* HgZnAsI (Pna2$_{1}$), wavelength: 355, thickness: 2000, diameter: 80, bias: 5, gap: HSE06, bands: semilocal: a photodiode's simulation (drift-diffusion, with HSE06's gap and AMSET on r2SCAN's bands) photodiode bandwidth 3.68 GHz, quantum efficiency at 355 nm 100 %, bandwidth-efficiency product 3.68 GHz, saturation current density 228.5 A/cm²
* TiVC$_{2}$ (Pmmn), spin-orbit: if heavy: linear response in r2SCAN electron-phonon coupling λ 0.80
* SiSF8 (R3): r2SCAN+rVV10 density 2.49 g/cm³, energy above competing phases 66 meV/atom, cohesive energy 4.01 eV/atom
* PbP (I4mm): G0W0@r2SCAN lifetime of electrons at 2 eV by G0W0 18.5 fs, inelastic mean free path of electrons at 2 eV by G0W0 10.3 nm, inelastic mean free path of electrons at 5 eV by G0W0 2.3 nm, lifetime of holes at 2 eV by G0W0 4.7 fs, inelastic mean free path of holes at 2 eV by G0W0 4.1 nm
* AgRhSe$_{2}$ (R3m): r2SCAN+rVV10 bulk modulus 91 GPa
* VO$_{2}$F (Pnma): r2SCAN+rVV10 net magnetic moment 0.00 μB/atom
* CoBe$_{2}$ (P-62m), (21-30)-oriented surface, no spin: r2SCAN surface energy 2.70 J/m2
* Sc5Zr2TiN8 (R-3m): r2SCAN volume 11.3 Å³/atom